First-principles data

interfacial N dangling bond backed by three Ga, with F added, in Al2SiO5/GaN(0001), 1.2 Å from the Al2SiO5/N-face GaN(000-1) interface (interface 2), on the GaN side | TASK (remark: one site in one model; one charge is only metastable; a lower structure may be missing; the passivant doesn't stay bonded at the defect; the defect moves or rebonds away from this site; the carrier is trapped on other atoms nearby; its depth differs with its charge; the same calculation in HSE06 missed its lab check) | (+1/-1) charge transition level above the VBM of GaN: -0.10 eV